[DFT-r2SCAN] LiPd2Pb (Fm-3m), on the lattice of LiPd2Ge: mean distance to the nearest neighbour = 2.610 Å, mean distance from the Pb site to its 8 nearest neighbours = 2.610 Å
[DFT-PBE] trigonal SnCd₂MgO₄ (P3m1), cell parameters taken from MgCd₂ZnO₄: mean distance to the nearest neighbour = 2.073 Å, mean distance from the Sn site to its 4 nearest neighbours = 2.222 Å
[DFT-r2SCAN] orthorhombic BiPb₂ScO₆ (Pmm2), cell parameters taken from ScPb₂NbO₆: mean distance to the nearest neighbour = 2.098 Å, mean distance from the Bi site to its 5 nearest neighbours = 2.037 Å
[DFT-PBE] YCI, 2D form, biaxial strain ε∥ = -1.2%: mean distance to the nearest neighbour = 2.254 Å, height between the outermost atoms = 7.021 Å, shortest distance from C to its first shell of neighbours = 1.327 Å, longest distance from C to its first shell of neighbours = 1.327 Å
[DFT-PBE] monoclinic In₄B₃P₇ (Cm), cell parameters taken from Ga₄B₃P₇: mean distance to the nearest neighbour = 2.092 Å, mean distance from the In site to its 4 nearest neighbours = 2.430 Å
[PBE+D3(BJ)] monoclinic CdNSe₃ (C2/m), cell parameters taken from ZnNSe₃: mean distance to the nearest neighbour = 2.047 Å, mean distance from the Cd site to its 6 nearest neighbours = 2.758 Å
[DFT-PBE] trigonal ZrHfIn₂Si₂ (P3̄m1), cell parameters taken from Mg₂HfZrSi₂: mean distance to the nearest neighbour = 2.719 Å, mean distance from the In site to its 3 nearest neighbours = 2.607 Å
[DFT-PBEsol] YScInN3 (Imm2), +3.6% shear strain between [001] and [100]: mean distance to the nearest neighbour = 2.253 Å, shortest distance from N to its first shell of neighbours = 2.215 Å, longest distance from N to its first shell of neighbours = 2.540 Å
[DFT-PBEsol] In₂PBr, 2D form, biaxial strain ε∥ = -1.2%: mean distance to the nearest neighbour = 2.641 Å, height between the outermost atoms = 9.460 Å, shortest distance from P to its first shell of neighbours = 2.553 Å, longest distance from P to its first shell of neighbours = 2.788 Å
[DFT-PBE] rock-salt titanium(III) nitride (Fm3̄m), (001) biaxial strain, ε∥ = +3%, ε⊥ = 0: mean distance to the nearest neighbour = 2.124 Å, shortest distance from Ti to its first shell of neighbours = 2.124 Å, longest distance from Ti to its first shell of neighbours = 2.187 Å
[DFT-PBE] cubic Co₃Nb (Pm3̄m), cell parameters taken from NbRu₃: mean distance to the nearest neighbour = 2.752 Å, mean distance from the Co site to its 12 nearest neighbours = 2.752 Å
[DFT-PBE] monoclinic Ni₃CoSi₄ (Pm), +4.5% [100]/[010] shear strain: mean distance to the nearest neighbour = 2.275 Å, shortest distance from Co to its first shell of neighbours = 2.264 Å, longest distance from Co to its first shell of neighbours = 2.405 Å
[DFT-PBE] Nb2MnCoSb2 (R3m), +3% uniaxial strain along [11-20], other dimensions held: mean distance to the nearest neighbour = 2.554 Å, shortest distance from Nb to its first shell of neighbours = 2.476 Å, longest distance from Nb to its first shell of neighbours = 3.045 Å
[DFT-PBEsol] trigonal InGa₂As₂Bi (P3m1), cell parameters taken from InGa₂Sb₂Bi: mean distance to the nearest neighbour = 2.623 Å, mean distance from the As site to its 4 nearest neighbours = 2.678 Å
[DFT-r2SCAN] trigonal Be₃Cd₃S₅Se (P3m1), uniaxial strain ∥ [0001]: +2%, transverse dimensions constant: mean distance to the nearest neighbour = 2.263 Å, shortest distance from Be to its first shell of neighbours = 2.079 Å, longest distance from Be to its first shell of neighbours = 2.322 Å
[DFT-r2SCAN] monoclinic Nb₄TaC₅ (C2/m), cell parameters taken from TaNb₄N₅: mean distance to the nearest neighbour = 2.193 Å, mean distance from the C site to its 6 nearest neighbours = 2.213 Å
[DFT-PBE] rhombohedral Cd₂SeTe (R3̄m), cell parameters taken from Sn₂SeTe: mean distance to the nearest neighbour = 3.082 Å, mean distance from the Cd site to its 6 nearest neighbours = 3.117 Å
[DFT-PBE] Pb3Zn3TeS2Se3 (P31m), on the lattice of Hg3Zn3TeS2Se3: mean distance to the nearest neighbour = 2.464 Å, mean distance from the Pb site to its 4 nearest neighbours = 2.833 Å
[DFT-PBEsol] 21R-carborundum, uniaxial strain ∥ [0001]: +1.5%, transverse dimensions constant: mean distance to the nearest neighbour = 1.892 Å, shortest distance from C to its first shell of neighbours = 1.891 Å, longest distance from C to its first shell of neighbours = 1.916 Å
[DFT-PBEsol] monoclinic TiZrSi₄ (C2/m), (100) biaxial strain, ε∥ = +1.6%, ε⊥ = 0: mean distance to the nearest neighbour = 2.543 Å, shortest distance from Si to its first shell of neighbours = 2.371 Å, longest distance from Si to its first shell of neighbours = 2.894 Å
[DFT-r2SCAN] triclinic Cd₄Si₃GeN₈ (P1), cell parameters taken from Zn₄Si₃GeN₈: mean distance to the nearest neighbour = 1.794 Å, mean distance from the Cd site to its 4 nearest neighbours = 2.148 Å
[DFT-PBEsol] YS (Fm-3m), on the lattice of YSe: mean distance to the nearest neighbour = 2.842 Å, mean distance from the S site to its 6 nearest neighbours = 2.842 Å
[PBE+D3(BJ)] trigonal In₄TeSeS₂ (P3m1), (0001) biaxial strain, ε∥ = +3%, ε⊥ = 0: mean distance to the nearest neighbour = 2.682 Å, shortest distance from S to its first shell of neighbours = 2.612 Å, longest distance from S to its first shell of neighbours = 2.613 Å
[DFT-r2SCAN] Li6CuGa (P-6m2) (remark: doubtful): mean distance to the nearest neighbour = 2.700 Å, lattice constant a = 5.593 Å, lattice constant c = 4.584 Å, mean distance from the Ga site to its 12 nearest neighbours = 2.781 Å
[DFT-PBEsol] trigonal AlYScN₃ (P3m1), cell parameters taken from ScInAlN₃: mean distance to the nearest neighbour = 2.173 Å, mean distance from the Y site to its 6 nearest neighbours = 2.308 Å
[PBE+D3(BJ)] Ta2NbSe2Te4 (Cm), +1.5% uniaxial strain along [001], other dimensions held: mean distance to the nearest neighbour = 2.645 Å, shortest distance from Nb to its first shell of neighbours = 2.557 Å, longest distance from Nb to its first shell of neighbours = 3.181 Å
[DFT-r2SCAN] hexagonal Al₃Hf₂C₄ (P6₃/mmc), +3.6% [0001]/[11̄00] shear strain: mean distance to the nearest neighbour = 2.086 Å, shortest distance from Al to its first shell of neighbours = 1.919 Å, longest distance from Al to its first shell of neighbours = 2.059 Å
[DFT-PBE] monoclinic AlGa₂GdO₆ (Cm), cell parameters taken from InGa₂AlO₆: mean distance to the nearest neighbour = 1.893 Å, mean distance from the Gd site to its 6 nearest neighbours = 2.249 Å
[DFT-r2SCAN] monoclinic PtNi₃Si₄ (Pm), uniaxial strain ∥ [001]: +2.4%, transverse dimensions constant: mean distance to the nearest neighbour = 2.316 Å, shortest distance from Si to its first shell of neighbours = 2.255 Å, longest distance from Si to its first shell of neighbours = 2.772 Å
[DFT-PBE] NbS2, sheet: mean distance to the nearest neighbour = 2.486 Å, height between the outermost atoms = 3.080 Å, lattice constant a = 3.379 Å, mean distance from the Nb site to its 8 nearest neighbours = 2.709 Å
[DFT-PBE] rhombohedral magnesium titanium trioxide (R3c), cell parameters taken from MgSiO₃: mean distance to the nearest neighbour = 1.828 Å, mean distance from the Ti site to its 6 nearest neighbours = 1.906 Å
[DFT-PBEsol] CoNi3Ge2Si2 (Pm), on the lattice of CoPt3Ge2Si2: mean distance to the nearest neighbour = 2.374 Å, mean distance from the Ni site to its 10 nearest neighbours = 2.653 Å